We ran PBE+D3 on Bi2Sb6SeSTe10 (Pm, #6) (remark: doubtful: it includes the strain energy of another functional's geometry) and found that its ΔE_mix vs. R3m BiSb3SeTe5 and R3m BiSb3STe5 is 1.222 meV atom⁻¹.